compound	space group	method	K_0 [GPa]
MgSc2SnO6	R3	rigid-ion Morse (force field)	179
InAt3	C2/m	PET-MAD-S 1.6+D3(BJ) (machine-learned potential)	21